First-principles data

At the r2SCAN ΔSCF on r2SCAN+rVV10 geometries level, a C atom (bonded to 3 H and Hf) of intact adsorbed HfCp2Me2 on amorphous SiO2 after drying, with 1.4 free OH/nm² and exposed, strained Si centers (surface concentration Γ = 0.69 nm⁻²) (remark: not checked against measurements; one small patch, and a learned potential made the glass; the surface is metastable, as it has a lower form; partly dissociated, with a bond stretched by over 18%; at best metastable, as a reacted form is lower) shows a core-level C 1s binding-energy shift (relative to C bonded to 3 H and Hf in gaseous HfCp2Me2) of 1.57 eV, an initial-state part of the C 1s shift (relative to C bonded to 3 H and Hf in gaseous HfCp2Me2) of 2.13 eV and a final-state (screening) part of the C 1s shift (relative to C bonded to 3 H and Hf in gaseous HfCp2Me2) of -0.56 eV.